Simulation summary

formula; space group; system; functional; result
bixbyite In2O3; -; indium vacancy defect (VIn), charge 0, spin 1/2, on the In site with 6 O at a mean 2.19 Å, about C2 symmetry, nucleus: In with 6 O at 2.10 to 2.31 Å, 4.47 Å from the atom with the most spin, mean of 2 alike; r2SCAN on HSE06 geometries; "indium-115 quadrupole coupling constant eQV_zz/h 174 MHz; N↑ − N↓ in the atom's Voronoi cell 0.000 electrons"
ZnGaInO4; P2/m, #10; vacancy-nitrogen pair (VZn–NO), Ga and Zn ordered in rows, charge -2, spin 1/2, on the O site with 2 Ga and 2 Zn at a mean 2.03 Å, about Cs symmetry, nucleus: In with 6 O at 2.14 to 2.23 Å, 3.1 Å from the atom with the most spin; HSE06; "indium-115 quadrupole coupling constant eQV_zz/h 155 MHz; asymmetry parameter η 0.79; N↑ − N↓ in the atom's Voronoi cell 0.000 electrons; PAW-sphere s spin population of the atom -0.002 electrons; p contribution to the site's PAW-sphere spin magnetisation -0.002 electrons"